Relaxed structures from a DFT study of Fe on Si's site at the Si core of the 90° Shockley partial in SiC (F-43m)

They can include metastable forms and reference structures, such as a clean host or a free molecule. Learned potentials proposed many of the starting structures, and made any amorphous part.

The defect in the dipole's cell (C288FeSi287, charge +1, net moment 3 μB), relaxed in r2SCAN:
576
Lattice="15.0888 -15.1411 0.0158 16.9147 15.1411 -0.0209 0 0 12.3218" pbc="T T T"
C 8.442 -7.886 0.014
Si 15.61 -7.256 0.006
Si 20.911 -7.255 0.004
C 15.641 -5.363 0.01
C 20.928 -5.382 0.01
Si 22.7 -4.782 0.027
Si 6.601 -4.708 0.005
Si 12.079 -4.712 0.003
Si 17.431 -4.738 0.007
C 22.752 -2.898 0.027
C 27.849 -2.91 0.006
C 12.168 -2.811 0.002
C 17.532 -2.847 0.008
Si 14.02 -2.197 0.009
C 7.896 -0.33 0.002
C 14.28 -0.308 0.02
Si 16.092 0.326 0.004
C 16.278 2.213 0.007
C 27.276 2.16 0
C 11.075 2.363 0.015
Si 18.083 2.843 0
Si 12.838 2.917 0.017
C 18.155 4.733 0.004
C 23.551 4.678 0.027
C 12.872 4.776 0.015
Si 25.354 5.326 0.002
Si 9.352 5.411 0.002
Si 14.638 5.387 0.01
Si 19.953 5.352 0.006
C 9.345 7.258 0.008
C 14.64 7.262 0.01
C 19.967 7.25 0.001
Si 11.109 7.867 0.027
Si 16.405 7.892 0.001
Si 21.757 7.88 0.004
C 16.367 9.779 -0.005
C 21.732 9.784 -0.009
Si 12.831 10.364 0.007
Si 18.131 10.41 -0.011
Si 10.938 0.535 0.096
Si 23.547 2.753 0.065
C 11.084 9.726 0.052
Si 24.523 -2.319 0.172
C 25.058 -0.496 0.605
C 26.595 -0.489 1.312
Si 8.714 0.523 1.345
C 13.066 -12.933 1.536
Si 14.829 -12.296 1.536
C 14.748 -10.406 1.541
C 20.042 -10.367 1.525
Si 11.135 -9.803 1.547
Si 16.516 -9.775 1.539
C 11.129 -7.882 1.544
C 16.495 -7.887 1.544
C 21.779 -7.874 1.545
Si 12.929 -7.252 1.547
Si 18.267 -7.257 1.543
C 18.292 -5.373 1.547
C 7.549 -5.306 1.544
Si 9.365 -4.677 1.519
C 20.145 -2.87 1.545
C 3.833 -2.816 1.544
C 9.413 -2.755 1.474
Si 11.309 -2.162 1.536
Si 16.689 -2.207 1.547
Si 5.616 -2.147 1.547
C 22.168 -0.382 1.493
C 16.924 -0.319 1.538
Si 3.501 0.344 1.527
Si 18.757 0.31 1.506
Si 30.188 0.314 1.495
C 3.279 2.226 1.515
C 18.959 2.197 1.534
C 8.459 2.333 1.503
Si 26.275 2.726 1.548
Si 20.796 2.802 1.536
Si 4.997 2.907 1.501
C 15.498 4.74 1.549
C 20.847 4.706 1.544
C 26.248 4.665 1.536
Si 6.702 5.414 1.515
Si 17.279 5.37 1.544
C 22.668 7.247 1.546
C 17.293 7.26 1.542
Si 19.074 7.89 1.539
C 13.716 9.755 1.549
C 19.044 9.787 1.531
Si 15.466 10.399 1.535
Si 20.823 10.427 1.529
C 15.376 12.285 1.518
Si 17.116 12.931 1.512
C 16.911 14.823 1.49
Si 23.548 -7.282 1.559
Si 7.544 -7.24 1.556
C 23.543 -5.437 1.565
C 12.958 -5.345 1.55
Si 20.066 -4.754 1.55
Si 25.293 -4.83 1.629
Si 14.767 -4.73 1.551
C 14.865 -2.834 1.555
Si 21.922 -2.272 1.557
Si 26.967 -2.324 1.553
C 5.36 -0.255 1.551
C 11.681 -0.281 1.588
Si 13.477 0.348 1.563
C 13.645 2.229 1.554
Si 15.43 2.856 1.55
Si 10.214 2.962 1.556
C 10.225 4.803 1.552
Si 22.656 5.323 1.566
Si 11.995 5.393 1.556
C 11.992 7.252 1.563
Si 13.752 7.881 1.551
C 25.264 -2.988 1.717
C 24.387 2.106 1.656
Si 23.92 0.233 1.87
Si 8.596 -2.122 3.041
C 2.633 -0.309 3.049
C 9.129 -0.288 2.966
C 29.29 -0.333 2.998
Si 0.832 0.323 3.048
Si 21.337 0.267 3.023
Si 27.409 0.267 2.957
Si 7.576 2.975 3.038
Si 14.469 12.92 3.049
C 15.727 -12.927 3.076
Si 17.475 -12.288 3.077
C 12.057 -10.419 3.084
C 17.404 -10.405 3.08
Si 13.841 -9.781 3.083
Si 19.157 -9.762 3.078
C 8.443 -7.889 3.093
C 13.824 -7.882 3.087
C 19.136 -7.891 3.084
Si 15.61 -7.258 3.086
Si 20.897 -7.269 3.086
Si 10.236 -7.236 3.086
C 15.64 -5.365 3.09
C 20.903 -5.414 3.091
C 10.254 -5.309 3.079
Si 22.669 -4.841 3.097
Si 12.073 -4.702 3.093
Si 17.43 -4.74 3.089
Si 6.651 -4.648 3.087
C 22.674 -3.016 3.093
C 17.526 -2.85 3.089
C 27.851 -2.898 3.1
C 12.149 -2.795 3.106
C 6.649 -2.672 3.078
Si 2.869 -2.201 3.071
Si 14.008 -2.192 3.1
Si 19.32 -2.226 3.084
C 14.254 -0.305 3.12
C 19.538 -0.337 3.064
Si 16.086 0.326 3.092
Si 10.87 0.363 3.14
C 11.023 2.245 3.084
C 16.279 2.212 3.087
C 21.658 2.154 3.098
C 27.253 2.165 3.06
C 5.83 2.358 3.055
Si 18.086 2.84 3.079
Si 29.043 2.821 3.053
Si 12.796 2.867 3.095
C 12.85 4.742 3.093
C 18.159 4.733 3.082
C 23.548 4.678 3.127
C 7.583 4.818 3.053
Si 25.355 5.323 3.084
Si 9.346 5.412 3.086
Si 14.623 5.369 3.089
Si 19.958 5.355 3.083
C 14.631 7.248 3.089
C 9.342 7.261 3.09
C 19.977 7.261 3.078
Si 11.11 7.856 3.108
Si 16.399 7.885 3.082
Si 21.772 7.899 3.082
C 11.092 9.706 3.133
C 16.361 9.771 3.074
C 21.763 9.824 3.07
Si 12.829 10.364 3.095
Si 18.125 10.405 3.068
C 18.029 12.295 3.054
Si 6.012 0.509 3.162
Si 23.536 2.755 3.185
Si 24.356 -2.344 3.269
C 23.843 -0.511 3.734
Si 8.1 0.529 4.252
C 22.302 -0.502 4.408
C 26.739 -0.377 4.542
C 13.049 -12.937 4.615
Si 14.82 -12.301 4.618
C 14.742 -10.409 4.624
C 20.037 -10.366 4.629
Si 11.154 -9.78 4.628
Si 16.512 -9.777 4.624
C 11.14 -7.869 4.627
C 16.492 -7.89 4.627
C 21.78 -7.874 4.627
Si 18.263 -7.261 4.628
Si 23.548 -7.275 4.644
Si 7.543 -7.241 4.633
Si 12.934 -7.245 4.628
C 18.287 -5.381 4.63
C 23.545 -5.423 4.649
C 7.546 -5.309 4.627
C 12.962 -5.342 4.633
Si 20.06 -4.768 4.63
Si 9.357 -4.67 4.63
Si 14.768 -4.728 4.632
C 20.132 -2.894 4.627
C 3.805 -2.838 4.608
C 14.866 -2.835 4.638
C 9.393 -2.74 4.635
Si 21.904 -2.328 4.615
Si 26.962 -2.268 4.63
Si 5.57 -2.154 4.604
Si 16.686 -2.207 4.631
C 5.16 -0.288 4.617
C 16.912 -0.32 4.631
Si 3.416 0.332 4.611
Si 18.73 0.313 4.609
Si 30.16 0.311 4.559
C 3.262 2.225 4.606
C 13.633 2.224 4.637
C 18.944 2.202 4.622
C 8.44 2.332 4.554
Si 15.422 2.849 4.628
Si 20.775 2.816 4.623
Si 26.346 2.806 4.633
Si 4.982 2.909 4.61
Si 10.194 2.912 4.616
C 15.493 4.735 4.628
C 20.84 4.716 4.627
C 26.284 4.71 4.618
C 10.219 4.774 4.62
Si 22.649 5.334 4.647
Si 6.7 5.411 4.603
Si 11.986 5.379 4.635
Si 17.276 5.364 4.623
C 11.988 7.242 4.644
C 17.289 7.254 4.621
C 22.664 7.252 4.627
Si 13.749 7.872 4.63
Si 19.07 7.882 4.618
C 13.717 9.745 4.628
C 19.035 9.776 4.608
Si 15.462 10.398 4.613
Si 20.812 10.414 4.606
C 15.37 12.287 4.595
Si 17.11 12.93 4.589
C 16.897 14.824 4.564
Si 25.302 -4.82 4.687
C 25.279 -2.969 4.741
Si 11.279 -2.152 4.67
C 11.559 -0.265 4.737
Si 13.416 0.346 4.673
C 24.563 2.141 4.739
Si 24.992 0.26 4.952
C 7.792 -0.279 5.902
C 6.515 -2.816 6.147
Si 8.297 -2.127 6.09
C 19.624 -0.341 6.107
C 29.37 -0.337 6.118
Si 0.815 0.319 6.146
Si 6.026 0.344 6.116
Si 21.51 0.258 6.05
Si 27.574 0.265 6.077
C 5.886 2.242 6.123
C 21.69 2.155 6.139
Si 29.053 2.83 6.149
Si 7.593 2.944 6.106
C 7.583 4.796 6.132
C 21.726 9.779 6.149
Si 18.123 10.403 6.147
C 18.025 12.293 6.133
Si 14.474 12.91 6.138
C 15.723 -12.929 6.161
Si 17.474 -12.291 6.164
C 12.06 -10.413 6.168
C 17.406 -10.404 6.166
Si 13.843 -9.778 6.167
Si 19.16 -9.757 6.169
C 8.443 -7.887 6.174
C 13.825 -7.881 6.168
C 19.144 -7.88 6.171
Si 15.61 -7.256 6.169
Si 20.91 -7.256 6.171
Si 10.236 -7.237 6.169
C 15.641 -5.363 6.172
C 20.928 -5.383 6.174
C 10.258 -5.314 6.166
Si 22.7 -4.784 6.188
Si 6.594 -4.709 6.162
Si 12.077 -4.706 6.177
Si 17.431 -4.738 6.17
C 22.752 -2.899 6.188
C 27.848 -2.912 6.166
C 12.162 -2.805 6.194
C 17.531 -2.847 6.168
Si 2.864 -2.207 6.152
Si 14.011 -2.196 6.183
Si 19.332 -2.224 6.159
C 2.617 -0.316 6.16
C 14.255 -0.31 6.196
Si 16.075 0.325 6.17
C 16.273 2.211 6.168
C 27.276 2.159 6.162
C 11.059 2.335 6.173
Si 18.08 2.841 6.161
Si 23.547 2.753 6.225
Si 12.817 2.899 6.174
C 18.153 4.73 6.164
C 23.551 4.678 6.187
C 12.864 4.764 6.175
Si 19.951 5.349 6.166
Si 25.354 5.326 6.162
Si 9.346 5.401 6.155
Si 14.63 5.38 6.169
C 19.965 7.247 6.161
C 9.342 7.251 6.163
C 14.635 7.256 6.17
Si 11.106 7.862 6.185
Si 16.4 7.887 6.161
Si 21.754 7.877 6.163
C 11.082 9.722 6.211
C 16.36 9.773 6.154
Si 12.829 10.361 6.167
Si 24.523 -2.32 6.332
Si 10.849 0.496 6.34
C 25.059 -0.497 6.765
Si 8.684 0.503 7.326
C 26.595 -0.49 7.473
C 8.471 2.341 7.621
C 13.064 -12.934 7.702
Si 14.827 -12.297 7.703
C 14.747 -10.407 7.706
C 20.052 -10.398 7.7
Si 11.134 -9.804 7.71
Si 16.515 -9.776 7.706
C 11.129 -7.883 7.709
C 16.495 -7.888 7.708
C 21.782 -7.888 7.707
Si 12.929 -7.253 7.71
Si 18.266 -7.258 7.709
Si 23.548 -7.287 7.717
Si 7.542 -7.243 7.713
C 18.292 -5.374 7.71
C 23.543 -5.441 7.724
C 7.538 -5.313 7.702
C 12.96 -5.348 7.715
Si 20.067 -4.756 7.713
Si 14.768 -4.731 7.714
Si 9.344 -4.645 7.685
C 20.146 -2.871 7.706
C 3.799 -2.841 7.695
C 14.868 -2.836 7.719
C 9.352 -2.676 7.652
Si 21.922 -2.272 7.718
Si 26.967 -2.325 7.714
Si 5.569 -2.194 7.692
Si 16.69 -2.207 7.708
Si 11.283 -2.14 7.727
C 22.169 -0.383 7.652
C 5.305 -0.303 7.693
C 16.928 -0.32 7.695
Si 3.481 0.326 7.691
Si 18.758 0.309 7.664
Si 30.184 0.313 7.665
C 3.289 2.215 7.684
C 13.644 2.229 7.717
C 18.958 2.196 7.694
Si 26.275 2.726 7.709
Si 20.796 2.8 7.696
Si 5.026 2.864 7.675
Si 15.428 2.854 7.709
Si 10.205 2.977 7.688
C 15.496 4.739 7.709
C 20.846 4.703 7.704
C 26.247 4.665 7.697
C 10.226 4.816 7.706
Si 22.655 5.32 7.726
Si 6.71 5.393 7.681
Si 11.995 5.399 7.712
Si 17.276 5.367 7.704
C 22.664 7.241 7.706
C 11.992 7.256 7.722
C 17.288 7.255 7.702
Si 13.752 7.882 7.711
Si 19.067 7.881 7.699
C 13.715 9.756 7.71
C 19.03 9.774 7.69
Si 15.464 10.398 7.695
Si 20.806 10.406 7.686
C 15.374 12.283 7.68
Si 17.112 12.929 7.675
C 16.903 14.821 7.668
Si 25.292 -4.831 7.789
C 11.664 -0.271 7.822
Si 13.466 0.346 7.754
C 24.387 2.106 7.816
C 25.264 -2.989 7.877
Si 23.92 0.232 8.029
C 8.078 -0.268 8.957
Si 27.408 0.267 9.12
C 15.736 -12.929 9.24
Si 17.489 -12.295 9.24
C 12.056 -10.42 9.246
C 17.409 -10.41 9.243
Si 13.84 -9.783 9.245
Si 19.165 -9.775 9.24
C 13.825 -7.885 9.247
C 19.14 -7.899 9.246
Si 15.61 -7.258 9.247
Si 20.901 -7.278 9.248
Si 10.231 -7.23 9.244
C 10.246 -5.291 9.234
Si 6.606 -4.701 9.243
Si 17.431 -4.739 9.249
C 6.546 -2.796 9.231
C 17.529 -2.85 9.248
Si 2.869 -2.21 9.235
Si 19.323 -2.226 9.244
Si 8.353 -2.121 9.175
C 2.654 -0.319 9.228
C 19.541 -0.337 9.223
C 29.287 -0.334 9.164
Si 0.844 0.32 9.221
Si 21.339 0.267 9.182
Si 6.184 0.374 9.196
C 5.924 2.243 9.208
C 16.283 2.212 9.247
C 27.251 2.165 9.222
C 11.049 2.338 9.242
Si 18.088 2.839 9.239
Si 29.041 2.82 9.216
Si 7.637 2.921 9.195
Si 12.824 2.905 9.247
C 18.157 4.73 9.242
C 7.599 4.787 9.216
Si 19.954 5.348 9.244
Si 25.354 5.323 9.244
Si 9.351 5.415 9.244
Si 14.633 5.382 9.248
C 19.968 7.248 9.239
C 9.342 7.263 9.25
C 14.635 7.257 9.249
Si 16.401 7.888 9.242
Si 21.758 7.879 9.242
C 16.361 9.773 9.236
C 21.733 9.786 9.228
Si 18.124 10.403 9.229
C 18.029 12.293 9.217
Si 14.469 12.92 9.212
C 8.441 -7.888 9.253
C 15.643 -5.366 9.251
C 20.905 -5.42 9.252
Si 22.67 -4.844 9.258
Si 12.072 -4.703 9.253
C 22.674 -3.018 9.254
C 27.851 -2.897 9.262
C 12.148 -2.801 9.267
Si 14.014 -2.193 9.261
C 14.287 -0.306 9.28
Si 16.104 0.325 9.252
Si 10.899 0.506 9.338
C 21.658 2.154 9.259
Si 23.536 2.754 9.346
C 23.547 4.677 9.288
C 12.863 4.769 9.254
Si 11.111 7.86 9.268
C 11.093 9.709 9.293
Si 12.83 10.366 9.256
Si 24.356 -2.345 9.43
C 23.842 -0.512 9.894
C 22.302 -0.502 10.568
Fe 8.714 0.443 10.642
C 26.737 -0.377 10.704
C 5.342 -0.296 10.74
Si 30.164 0.311 10.722
C 16.905 14.823 10.729
C 13.051 -12.937 10.776
Si 14.823 -12.301 10.777
C 14.743 -10.41 10.784
C 20.058 -10.395 10.776
Si 11.152 -9.781 10.786
Si 16.513 -9.779 10.782
C 11.139 -7.869 10.782
C 16.493 -7.891 10.787
C 21.785 -7.884 10.788
Si 18.264 -7.261 10.784
Si 23.55 -7.276 10.806
Si 7.541 -7.245 10.795
Si 12.935 -7.248 10.786
C 18.287 -5.38 10.789
C 23.545 -5.424 10.811
C 7.538 -5.315 10.785
C 12.965 -5.348 10.787
Si 20.061 -4.769 10.789
Si 25.302 -4.819 10.848
Si 9.342 -4.653 10.774
Si 14.771 -4.731 10.79
C 20.132 -2.894 10.787
C 3.81 -2.837 10.776
C 14.874 -2.838 10.794
C 9.345 -2.68 10.756
Si 21.905 -2.329 10.776
Si 26.961 -2.268 10.791
Si 5.583 -2.19 10.769
Si 11.269 -2.153 10.803
Si 16.693 -2.206 10.789
C 16.928 -0.319 10.791
Si 3.512 0.329 10.751
Si 18.739 0.313 10.77
Si 13.47 0.359 10.815
C 3.302 2.217 10.758
C 13.641 2.237 10.794
C 18.947 2.202 10.783
C 8.494 2.378 10.751
Si 20.777 2.815 10.784
Si 26.345 2.806 10.795
Si 5.037 2.867 10.75
Si 15.434 2.858 10.788
Si 10.214 2.974 10.786
C 15.498 4.742 10.789
C 20.839 4.715 10.789
C 26.283 4.71 10.779
C 10.238 4.818 10.788
Si 22.648 5.333 10.809
Si 6.716 5.395 10.76
Si 12.001 5.403 10.797
Si 17.28 5.368 10.784
C 22.662 7.249 10.788
C 11.997 7.259 10.806
C 17.29 7.257 10.782
Si 13.756 7.882 10.792
Si 19.07 7.882 10.779
C 13.721 9.752 10.79
C 19.035 9.777 10.771
Si 15.467 10.402 10.775
Si 20.811 10.408 10.768
C 15.375 12.291 10.758
Si 17.116 12.932 10.754
C 25.279 -2.969 10.902
C 11.598 -0.261 10.864
C 24.562 2.141 10.901
Si 24.991 0.26 11.113
Si 21.511 0.258 12.213
Si 27.573 0.266 12.237
C 15.734 -12.928 12.314
Si 17.485 -12.292 12.31
C 12.06 -10.412 12.327
C 17.41 -10.405 12.318
Si 13.843 -9.778 12.326
Si 19.164 -9.757 12.311
C 13.824 -7.881 12.328
C 19.145 -7.88 12.321
Si 10.237 -7.239 12.321
C 10.259 -5.316 12.306
C 6.533 -2.813 12.317
Si 2.886 -2.202 12.318
Si 8.331 -2.163 12.305
Si 19.333 -2.223 12.32
C 2.679 -0.31 12.3
C 19.627 -0.34 12.27
C 29.369 -0.336 12.276
Si 0.845 0.322 12.294
Si 6.126 0.378 12.283
C 21.69 2.155 12.301
C 5.911 2.254 12.297
Si 29.053 2.831 12.308
Si 7.618 2.947 12.275
C 7.592 4.801 12.308
C 18.04 12.302 12.298
Si 14.475 12.912 12.299
